Calculated properties

Crystal	Case	Functional	Calculated lowest direct band-gap energy E_dir [eV]
Sb2S3	sheet, +2% uniaxial strain in its plane, at right angles to a shortest lattice vector	HSE06 hybrid DFT	2.048